DFT results

Crystal; Space group; Method; Result
orthorhombic La2Rh3Si5; Ibam; DFT-r2SCAN; "single-axis rms displacement u_rms (La, 298 K) 0.070 Å; single-axis rms displacement u_rms (Rh, 298 K) 0.073 Å; single-axis rms displacement u_rms (Si, 298 K) 0.080 Å"
triclinic Cs2Hg3Ge2S8; P-1; r2SCAN+rVV10; "single-axis rms displacement u_rms (Cs, 298 K) 0.181 Å; single-axis rms displacement u_rms (Hg, 298 K) 0.168 Å; single-axis rms displacement u_rms (Ge, 298 K) 0.129 Å; single-axis rms displacement u_rms (S, 298 K) 0.149 Å"
rock-salt niobium monocarbide; -; DFT-r2SCAN; "single-axis rms displacement u_rms (Nb, 298 K) 0.054 Å; single-axis rms displacement u_rms (C, 298 K) 0.057 Å"
calciborite (calcium metaborate); -; DFT-r2SCAN; "single-axis rms displacement u_rms (Ca, 298 K) 0.075 Å; single-axis rms displacement u_rms (B, 298 K) 0.073 Å; single-axis rms displacement u_rms (O, 298 K) 0.085 Å"
Ca4AsNTe; Cmcm; r2SCAN+rVV10; "single-axis rms displacement u_rms (Ca, 298 K) 0.111 Å; single-axis rms displacement u_rms (As, 298 K) 0.099 Å; single-axis rms displacement u_rms (N, 298 K) 0.085 Å; single-axis rms displacement u_rms (Te, 298 K) 0.090 Å"
orthorhombic SrPdIn; Pnma; DFT-r2SCAN; "single-axis rms displacement u_rms (Sr, 298 K) 0.108 Å; single-axis rms displacement u_rms (Pd, 298 K) 0.112 Å; single-axis rms displacement u_rms (In, 298 K) 0.104 Å"
trigonal CaMg2BiAs; P3m1; r2SCAN+rVV10; "single-axis rms displacement u_rms (Ca, 298 K) 0.110 Å; single-axis rms displacement u_rms (Mg, 298 K) 0.108 Å; single-axis rms displacement u_rms (Bi, 298 K) 0.099 Å; single-axis rms displacement u_rms (As, 298 K) 0.093 Å"
Ag3Sb; Pmmn; DFT-r2SCAN; "single-axis rms displacement u_rms (Ag, 298 K) 0.135 Å; single-axis rms displacement u_rms (Sb, 298 K) 0.111 Å"
tetragonal Sr2Cu3O4Cl2; I4/mmm; DFT-r2SCAN; "single-axis rms displacement u_rms (Sr, 298 K) 0.097 Å; single-axis rms displacement u_rms (Cu, 298 K) 0.091 Å; single-axis rms displacement u_rms (O, 298 K) 0.104 Å; single-axis rms displacement u_rms (Cl, 298 K) 0.123 Å"
BaMg2Si2; I4/mmm; DFT-r2SCAN; "single-axis rms displacement u_rms (Ba, 298 K) 0.095 Å; single-axis rms displacement u_rms (Mg, 298 K) 0.096 Å; single-axis rms displacement u_rms (Si, 298 K) 0.089 Å"
monoclinic FePS; P2_1/c; DFT-r2SCAN; "single-axis rms displacement u_rms (Fe, 298 K) 0.048 Å; single-axis rms displacement u_rms (P, 298 K) 0.057 Å; single-axis rms displacement u_rms (S, 298 K) 0.054 Å"
HfS2; R-3m; r2SCAN+rVV10; "single-axis rms displacement u_rms (Hf, 298 K) 0.101 Å; single-axis rms displacement u_rms (S, 298 K) 0.096 Å"
trigonal YCuZnAs2; P3m1; DFT-r2SCAN; "single-axis rms displacement u_rms (Y, 298 K) 0.086 Å; single-axis rms displacement u_rms (Cu, 298 K) 0.120 Å; single-axis rms displacement u_rms (Zn, 298 K) 0.107 Å; single-axis rms displacement u_rms (As, 298 K) 0.085 Å"
cubic IrPTe; P2_13; DFT-r2SCAN; "single-axis rms displacement u_rms (Ir, 298 K) 0.050 Å; single-axis rms displacement u_rms (P, 298 K) 0.058 Å; single-axis rms displacement u_rms (Te, 298 K) 0.054 Å"
orthorhombic lutetium(III) selenide; Fddd; r2SCAN+rVV10; "single-axis rms displacement u_rms (Lu, 298 K) 0.089 Å; single-axis rms displacement u_rms (Se, 298 K) 0.089 Å"
orthorhombic magnesium selenate; Cmcm; DFT-r2SCAN; "single-axis rms displacement u_rms (Mg, 298 K) 0.085 Å; single-axis rms displacement u_rms (Se, 298 K) 0.070 Å; single-axis rms displacement u_rms (O, 298 K) 0.091 Å"
tetragonal Cd3BeS4; I-42m; DFT-r2SCAN; "single-axis rms displacement u_rms (Cd, 298 K) 0.118 Å; single-axis rms displacement u_rms (Be, 298 K) 0.105 Å; single-axis rms displacement u_rms (S, 298 K) 0.100 Å"
Y3AlTiS7; P63; DFT-r2SCAN; "single-axis rms displacement u_rms (Y, 298 K) 0.094 Å; single-axis rms displacement u_rms (Al, 298 K) 0.088 Å; single-axis rms displacement u_rms (Ti, 298 K) 0.082 Å; single-axis rms displacement u_rms (S, 298 K) 0.089 Å"
monoclinic Sr2MnSn2O8; C2/m; r2SCAN+U; "single-axis rms displacement u_rms (Sr, 298 K) 0.081 Å; single-axis rms displacement u_rms (Mn, 298 K) 0.063 Å; single-axis rms displacement u_rms (Sn, 298 K) 0.065 Å; single-axis rms displacement u_rms (O, 298 K) 0.081 Å"
triclinic Ho2Cu(SO4)2(TeO3)2; P-1; DFT-r2SCAN; "single-axis rms displacement u_rms (Ho, 298 K) 0.077 Å; single-axis rms displacement u_rms (Cu, 298 K) 0.084 Å; single-axis rms displacement u_rms (Te, 298 K) 0.078 Å; single-axis rms displacement u_rms (S, 298 K) 0.080 Å; single-axis rms displacement u_rms (O, 298 K) 0.103 Å"
monoclinic ZnTeO4; P2/c; DFT-r2SCAN; "single-axis rms displacement u_rms (Zn, 298 K) 0.083 Å; single-axis rms displacement u_rms (Te, 298 K) 0.057 Å; single-axis rms displacement u_rms (O, 298 K) 0.077 Å"
cubic La4Ge3; I-43d; DFT-r2SCAN; "single-axis rms displacement u_rms (La, 298 K) 0.098 Å; single-axis rms displacement u_rms (Ge, 298 K) 0.102 Å"
Li2ZnI4; Pnma; r2SCAN+rVV10; "single-axis rms displacement u_rms (Li, 298 K) 0.217 Å; single-axis rms displacement u_rms (Zn, 298 K) 0.151 Å; single-axis rms displacement u_rms (I, 298 K) 0.147 Å"
rhombohedral LiOsF6; R-3; DFT-r2SCAN; "single-axis rms displacement u_rms (Li, 298 K) 0.142 Å; single-axis rms displacement u_rms (Os, 298 K) 0.106 Å; single-axis rms displacement u_rms (F, 298 K) 0.139 Å"